Task: estimate the GGA-PBEsol result for a neutral Mg vacancy (V_{Mg}) (site 2 of 2) in magnesium sulphide (Pmmn, no. 59) (72-atom supercell, S-rich conditions).
Answer: ΔEf 3.3 eV